DFT results

Formula, Symmetry, Case, Method, Remark, Workfunction [eV]
Mo4C3, R3m, "(11-20) face, 4.5 Å film", r²SCAN, -, 4.17
TiPd7Cu4, P-3m1, "(10-10) face, 11.1 Å film", BEEF-vdW, doubtful: the cell's symmetry or starting geometry may have kept it from a lower structure, 4.96
Hf3ZrC2N2, R3m, "(11-20) surface, 4.8 Å film", HISS, -, 3.24
TiTa6W5, Immm, "(001) face, 6.8 Å film", r²SCAN, -, 4.90
BaZnIn3, I4mm, "(100) surface, 4.7 Å film", SCAN+rVV10, -, 3.67
RuCuAl2, Fm-3m, "(110) surface, 6.3 Å film", GGA-PBEsol, -, 4.80
VIr8, -, "(110)-oriented slab, about 11 Å thick ({100} on the underlying cubic axes), with Co for the outermost Ir", GGA-PBEsol, -, 4.46
Ti3MoRh, Cmcm, "(001) face, 8.8 Å film", r²SCAN, -, 4.47
YNi2Sb2, -, "(100) film, about 9 Å thick (on the ordered crystal's own axes), with Cu for the outermost Ni", HSE06, -, 4.32
Pd2AuSn4, C2/m, "(110) surface, 11.2 Å film", SG4, -, 4.26
TiMoAl4, -, "(001) film, about 12 Å thick ({001} on the underlying tetragonal axes)", rev-vdW-DF2, -, 4.43
CaMg2Cu4, I4/mcm, "(100) face, 7.7 Å film", GGA-PBEsol, -, 3.92